formula	space group	system	theory	remark	N↑ − N↓ in the atom's Voronoi cell [electrons]
monoclinic HfO2	P2_1/c, No. 14	Ir at the Hf position, charge +2, spin 3/2, about C1 symmetry, nucleus: Ir with 6 O at 1.86 to 2.01 Å, part of the defect and with the most spin	DD-PBE0 on HSE06 geometries	the ground state is unsure	1.625
4H-SiC	P63mc	C on Si's site next to Mg on Si's site, 4H polytype, charge +1, spin 3/2, on the hexagonal site of Si and the quasi-cubic site of Si, about Cs symmetry, nucleus: Si with 4 C at 1.85 to 1.88 Å, 1.85 Å from the atom with the most spin, mean of 2 alike	r2SCAN on HSE06 geometries	-	0.014